Calculated properties

With rev-vdW-DF2, we obtain for H atom adsorbed on Ru(0001) at a CH₂CHCHCH₂ precoverage of 2.0 nm⁻² (simulation cell of 1.02 nm² in the surface plane) a q_Bader(ads) of -0.28 e, a ΔΦ_ads of 0.00 eV and a highest harmonic vibrational frequency of the adsorbate of 1105 cm-1. With rev-vdW-DF2, we obtain for adsorbed N(CH₃)₂ on Rh(111) with preadsorbed N at 6.0 atoms/nm² (simulation cell of 1.01 nm² in the surface plane) (remark: the layer has a lower arrangement that the search missed) a q_Bader(ads) of -0.07 e, a ΔΦ_ads of -0.92 eV and a highest harmonic vibrational frequency of the adsorbate of 3042 cm-1. With rev-vdW-DF2, we obtain for CH₂N/TaSi₂(101̄2) (Si-terminated) (remark: the surface itself rearranges) a q_Bader(ads) of -1.39 e, a ΔΦ_ads at an area of 1.53 nm² per adsorbate of -0.21 eV and a highest harmonic vibrational frequency of the adsorbate of 3050 cm-1. Calculations on BuOH adsorbed on Mo(110), with half a layer of O in threefold hollows (2×1) (coverage 0.89 per nm², intact) with r²SCAN+rVV10 yield a total Bader charge summed over the adsorbate atoms, net of nuclear charge of 0.06 e and a change in work function on adsorption (ΔΦ) of -0.98 eV. Calculations on CHCHCHC adsorbed on Al/Ni-terminated NiAl(110) with rev-vdW-DF2 yield a q_Bader(ads) of -1.97 e, a ΔΦ_ads at an area of 0.94 nm² per adsorbate of -0.44 eV and a highest harmonic vibrational frequency of the adsorbate of 3039 cm-1. With r²SCAN+rVV10, we obtain for SiMeCl3 adsorbed on bare W(110) (intact molecule, surface coverage 0.88 nm^-2) (remark: at best metastable, as a reacted form is lower in r2SCAN+rVV10) a total Bader charge summed over the adsorbate atoms, net of nuclear charge of -0.08 e and a change in work function on adsorption (ΔΦ) of -0.89 eV. With r²SCAN+rVV10, we obtain for C5Me5H adsorbed on α-cristobalite SiO2(101) with 4.9 single silanols per nm² (intact molecule, surface coverage 0.61 nm^-2) a total Bader charge summed over the adsorbate atoms, net of nuclear charge of 0.07 e and a vacuum level shift upon adsorption of -0.25 eV. With rev-vdW-DF2, we obtain for SiH₃SiH(ads) on hex. MoSi₂(101̄1) (Si-term.) (remark: the surface itself rearranges; some starts fell apart, so it may be short-lived) a q_Bader(ads) of -0.26 e, a ΔΦ_ads at an area of 1.07 nm² per adsorbate of -0.44 eV and a highest harmonic vibrational frequency of the adsorbate of 2139 cm-1. Calculations on OsCp2 adsorbed on hydroxylated α-Al2O3(0001), with 15.3 bridging OH per nm² (intact molecule, surface coverage 0.73 nm^-2) with r²SCAN+rVV10 yield a total Bader charge summed over the adsorbate atoms, net of nuclear charge of 0.00 e and a vacuum level shift upon adsorption of 0.04 eV. Calculations on Ni(PF₃)₂ on Ni/Si-terminated NiSi(111) with rev-vdW-DF2 yield a q_Bader(ads) of -0.26 e, a ΔΦ_ads at an area of 1.16 nm² per adsorbate of 0.06 eV and a highest harmonic vibrational frequency of the adsorbate of 850 cm-1. With r²SCAN+rVV10, we obtain for H adatom on clean Ir(111) (coverage of 0.98 nm⁻²) a total Bader charge summed over the adsorbate atoms, net of nuclear charge of -0.06 e, a change in work function on adsorption (ΔΦ) of -0.02 eV and an unsigned net spin moment of the adsorbate by Hirshfeld population analysis of 0.00 μB. Calculations on the NH₃ adsorbate on an a-Si₂N₂O slab (areal densities in nm⁻²: NH₂ = 1.7, OH = 3.4, NH = 3.4) (intact molecule, surface coverage 0.85 nm^-2) with r²SCAN+rVV10 (remark: one small patch, and a learned potential made the glass; the surface is metastable, as it has a lower form) yield a total Bader charge summed over the adsorbate atoms, net of nuclear charge of 0.08 e and a vacuum level shift upon adsorption of -0.25 eV.